Simulation summary

one-shot HSE06 on r²SCAN+rVV10 orbitals and geometries run on slab model of the orthorhombic Pca21 HfO2 (111) surface (free-standing, 5 cation layers), polar axis c, with 1 HCl taken up on each face per 45 Å² cell (remark: not checked against measurements; sensitive to the arrangement of H; the k-mesh can miss a band edge) finished: ionisation potential at the positive polar surface = 6.16 eV, ionization energy of the negative polar surface = 8.51 eV, electron affinity E_vac − EC on the side with positive bound polarization charge = 2.37 eV, electron affinity of the negative polar surface = 4.72 eV, calculated E_gap (counting any surface states) = 3.79 eV
PBEsol ΔSCF on r²SCAN+rVV10 geometries run on clean m-ZrO2(-111), C atom (in C4F4; bonded to F and C, and to O of the surface) of reacted hexafluorobutadiene (split into C4F4 (on O and Zr) and 2 × F (on Zr)), coverage 0.75 per nm² (remark: its lab check passed, but had no case like this; other products may be lower; less sure, as electrons probably drifted into a level that the hole pulls down) finished: C 1s binding energy (referenced to the vacuum level of the adsorbate-free surface, calibrated to one measured line) = 294.76 eV
r²SCAN+rVV10 run on adsorbate-free Ge(001)-(2×1) strained biaxially by +1.5% in the surface plane, reaction SiHCl3(g) → SiHCl2* + Cl* (dissociative adsorption; the two halves go to facing atoms of two dimer rows) at whichever two nearby dimer atoms give the lowest path (bare Ge and bare Ge), 2.64 nm² cell (remark: not checked against measurements) finished: precursor-state adsorption energy before reaction (negative = bound) = -0.49 eV, reaction energy relative to the separated reactants = -1.28 eV, energy change from the separated reactants to the product, at the best site located = -1.64 eV
r2SCAN meta-GGA run on O_i in an a-HfO2 stack with Ti3AlC(001) electrodes on both sides, 4.0 Å inside the electrode from interface 1, 7.2×10¹³ per cm² (remark: one site in one model; not checked against measurements) finished: formation energy with the electron reservoir at the electrode Fermi level and O2 molecules as the atomic reservoir = -4.36 eV